At the HSE06 level, H on O's site in a stack of monoclinic HfO$_2$(010) between W(110) electrodes (1.5 Å from the electrode's outer plane at interface 1, at a site bonded to 1 Hf + 2 W, 9.4×10¹³ per cm²) (remark: one site in one model; includes another atom's leaving its site; not checked against measurements) shows a formation energy at the electrode's Fermi level (against H2 molecules and O2 molecules) of 3.36 eV.
According to transition-state theory on optB88-vdW//r²SCAN+rVV10 (no better than guessing on published processes), the initial uptake of tricarbonyl(1,3-cyclohexadiene)ruthenium after the inhibitor butanethiol (100 Pa; a layer with a one-molecule gap in each cell wherever it stays) on bare TiN(100) substrate compared with an amorphous Si$_3$N$_4$ substrate exposing 4.3 NH$_2$ and 4.3 NH sites per nm² (precursor at 10 Pa) (remark: r2SCAN+rVV10 missed its lab check on sticking probabilities; first steps on ideal surfaces, not a film's selectivity; one patch of a glass that a learned potential made; the slab has a lower form; this approach missed its lab check on selectivity; uptake on TiN(100) is rough) has a log10 of the uptake rate on TiN(100) over that on Si3N4 (150 °C) of -16.5, a log10 of the uptake rate on TiN(100) over that on Si3N4 (250 °C) of -13.8 and a log10 of the uptake rate on TiN(100) over that on Si3N4 (350 °C) of -11.9.
At the r2SCAN level, zinc monoxide (ZnO) in P6$_3$mc (wurtzite structure, in shear on (11-22) along [11-2-3], other stresses relaxed) shows a true shear stress (at 1.4% shear strain) of 0.70 GPa, a true shear stress (at 3.5% shear strain) of 1.68 GPa, a true shear stress (at 7% shear strain) of 3.22 GPa, a true shear stress (at 10.5% shear strain) of 4.53 GPa, a true shear stress (at 14% shear strain) of 5.51 GPa and a true shear stress (at 15.9% shear strain) of 5.69 GPa.
At the rev-vdW-DF2 level, SiCl$_3$OC(CH$_3$)(CHC(CH$_3$)(O))* → acac* + SiCl$_3$* on the Si-terminated IrSi(011) surface (b < a < c) (acac: acetylacetonate) (remark: this method missed its lab check) shows an energy of the transition state relative to the gas-phase reactant of -0.43 eV.
According to HISS, a complex of a F-on-O substitution and an interstitial H atom in monoclinic hafnium(IV) oxide (on the O site with 3 Hf neighbours at a mean 2.08 Å, net spin 0 μB at charge 0 and 1 μB at charge -1) (remark: one charge is never the lowest (negative U); from an extrapolated curve; such values missed their lab check) has a relaxation energy (charge -1, from the geometry of charge 0) of 0.91 eV and a Huang Rhys factor (charge -1, from the geometry of charge 0) of 24.
According to r²SCAN molecular dynamics, one impact of a neutral 14.3 eV Xe atom on clean (111) surface of platinum (incident at 45° from the normal, on a line that passes 1.71 Å from Pt at the top and 0.47 Å from Pt at the top, slab at 0 K) (remark: not checked against measurements; one trajectory, not a mean) has a kinetic energy of the reflected Xe of 7.72 eV, a share of its energy that the reflected Xe keeps of 54.0 %, an exit angle of the reflected Xe (from the normal) of 45 degrees and a scattering angle of the reflected Xe (from its incident direction) of 91 degrees.
According to rev-vdW-DF2, the reaction AlCpI2* → AlI2* + (Cp)* on Al/Ni-terminated NiAl(110) (remark: this method missed its lab check) has an activation barrier from the adsorbed reactant of 0.27 eV and an energy of the transition state relative to the gas-phase reactant of -1.65 eV.
According to transition-state theory on ωB97M-V//r²SCAN+rVV10, SiH3Cl adsorbed on a-Al$_2$O$_3$ with a surface OH coverage of 7.2 per nm² (1.11 nm² cell, gas at 10 Pa) (remark: not checked against measurements; includes a surface proton's move; one patch of a glass that a learned potential made; the slab has a lower form) has a log10 of the equilibrium fractional coverage by the intact molecule, ignoring reactions (250 °C) of -3.4.
At the r²SCAN+rVV10//PBE0-D3(BJ) level, the gas-phase reaction Al(EtCp)(CH3)2 → Al(CH3)2 + EtCp (remark: not checked against measurements) shows a reaction enthalpy at 298 K of 311.0 kJ/mol.
At the PBEsol level, a pseudomorphic Ru monolayer on Ta(110) (remark: the clean slab's structure differs between functionals; the added element's arrangement is assumed) shows a d-band centre of top-layer Ru relative to the Fermi level of -1.21 eV.
At the r²SCAN with a full core hole level, an O atom (neighbours Zn at 1.97 Å (which has 4 O), Zn at 1.97 Å (4 O), Zn at 2.05 Å (4 O), In at 2.20 Å (6 O)) in non-crystalline InGaZnO$_4$ formed by cooling at 270 kelvin per picosecond (defect-free, quenched sample 4, 1 eV broadening, energy scale calibrated to ZnO's measured peak) (remark: such values missed their lab check; a learned potential made the glass) shows an onset of the O K-edge absorption (where the cross-section reaches 0.25 Mb) of 532.04 eV, a centroid of the O K-edge absorption (over 528 to 548 eV) of 538.52 eV, a peak energy of the O K-edge absorption (1st of 3 peaks) of 534.6 eV, a peak energy of the O K-edge absorption (2nd of 3 peaks) of 544.0 eV and a peak energy of the O K-edge absorption (3rd of 3 peaks) of 546.5 eV.
According to r²SCAN molecular dynamics, one impact of a neutral 25 eV Xe atom on MoS$_2$ monolayer (incident along the normal, on a line that passes 1.44 Å from S at the top and 1.89 Å from S at the top, slab at 0 K, depths below the host's highest atom, negative above it) (remark: one trajectory, not a mean) has a gain in potential energy (at 1.3 fs) of -0.03 eV, a gain in potential energy (at 11.6 fs) of 0.05 eV, a gain in potential energy (at 22.3 fs) of 0.70 eV, a gain in potential energy (at 33.4 fs) of 3.22 eV, a gain in potential energy (at 45.7 fs) of 8.76 eV and a gain in potential energy (at 48.5 fs) of 10.13 eV.
At the optB88-vdW//rev-vdW-DF2 level, Al(C$_2$H$_5$)Cl* → AlCl* + C$_2$H$_5$* on Al/Ir-terminated IrAl(110) (remark: this method puts whole depositions too far uphill) shows a reaction energy (each species adsorbed separately) of -0.12 eV.
According to HISS, a Si vacancy near the pseudomorphic Si$_{0.5}$Ge$_{0.5}$/Si(001) interface (0.7 Å into the Si from interface 1, at a site bonded to 1 Ge + 3 Si) (remark: one site in one model; one charge is only metastable; a nearby site is lower; a lower state of another sort isn't counted; the same calculation in HSE06 missed its lab check) has a transition level above valence band of Si0.5Ge0.5 (+1/0) of -0.07 eV.
According to PW6B95-D3(BJ)//ωB97X-D3(BJ), the gas-phase protolysis RuCp2 + CH3OH → Ru(CH3O)Cp + CpH (remark: the same calculation in ωB97M-V missed its lab check on transition metals' reaction enthalpies) has a reaction enthalpy at 298 K of 258.2 kJ/mol.
According to B2GP-PLYP-D3(BJ)//ωB97X-D3(BJ), the gas-phase dissociation IrCp(CO)(NCMe) → IrCp(NCMe) + CO (NCMe: acetonitrile) (remark: not checked against measurements) has a bond dissociation energy at 0 K of 3.10 eV.